Computed values

formula  space group  system  experimental value  method  remark  result
AlPtCoTi  No. 47  -  -  PBEsol  doubtful: the average over energy may be far from the value at the Fermi level itself, and can even change the other way  electronic DOS in a window of about ±0.4 eV centered on the Fermi energy 0.995 states/eV per atom
L12 Fe3Pt  Pm-3m  -  ordered moment 2.7 μB (ordered fcc, for Fe)  WC  -  electronic DOS in a window of about ±0.4 eV centered on the Fermi energy 1.312 states/eV per atom; DOS spin polarization near E$_{F}$ -18.45 %; largest local spin magnetic moment μ$_{spin}$ 2.545 μB
TiZr  No. 187  superlattice with a 3 + 3 repeat  -  revPBE  -  electronic DOS in a window of about ±0.4 eV centered on the Fermi energy 1.270 states/eV per atom
SnSiGe  Pmma  1 + 1 superlattice  -  LDA  -  electronic DOS in a window of about ±0.4 eV centered on the Fermi energy 0.123 states/eV per atom
ZrHfC$_{2}$  No. 12  -  -  PBEsol  -  electronic DOS in a window of about ±0.4 eV centered on the Fermi energy 0.156 states/eV per atom
MoWNb  No. 42  -  -  LDA  -  electronic DOS in a window of about ±0.4 eV centered on the Fermi energy 0.512 states/eV per atom
SrPdPt  P-4m2  2 + 2 superlattice  -  r2SCAN  -  electronic DOS in a window of about ±0.4 eV centered on the Fermi energy 0.480 states/eV per atom
TaMo  Pm-3m  1 + 1 superlattice  -  PBE  -  electronic DOS in a window of about ±0.4 eV centered on the Fermi energy 0.715 states/eV per atom; directionally averaged bare plasma frequency 8.143 eV; ρ$_{0λ}$ averaged over transport directions 6.716 10⁻¹⁶ Ω m²